Calculated properties

crystal	space group	case	functional	theoretical band-gap energy [eV]
BaP2O4H4	Ccce	+0.5% uniaxial strain along [001]	HSE06+D3(BJ)	6.5